First-principles data

1. Ti (P63/mmc), in shear on (0001) along [1-100], other stresses relaxed: r²SCAN (remark: in r2SCAN the structure is unstable, or nearly so, even before it's strained) shear modulus (at small strain) 53 GPa
2. Al₂O₃ (R-3c), α-Al2O3 structure type, shear plane (11-20), shear direction [1-100], other σ_ij = 0: r²SCAN shear modulus (at small strain) 168 GPa
3. Nb (Im-3m), in shear on (123) along [-1-11], other stresses relaxed: r²SCAN shear modulus (at small strain) 24.2 GPa
4. MgO (Fm-3m), (110)[1-10] shear loading, all other σ_ij = 0: r²SCAN shear modulus (at small strain) 111 GPa